{"formula": "InGaZnO4 (amorphous, low density, 5.53 g/cm³)", "case": "O atom (bonded to 2 Ga and 2 Zn at 1.86 to 2.29 Å), quenched structure 3, no defects", "xc": "HSE06 on r²SCAN geometries", "remark": "such values missed their lab check; a learned potential made the glass", "quadrupole coupling C_Q of ¹⁷O [MHz]": -2.40}